r2SCAN + SOC gives holes in clinopyroxene MgGeO3 (C2/c) a S at carrier concentration 1e+18 cm⁻³ and T = 300 K of 650 uV/K, a S at carrier concentration 1e+19 cm⁻³ and T = 300 K of 452 uV/K, a S at carrier concentration 1e+20 cm⁻³ and T = 300 K of 261 uV/K and a S at carrier concentration 1e+21 cm⁻³ and T = 300 K of 113 uV/K.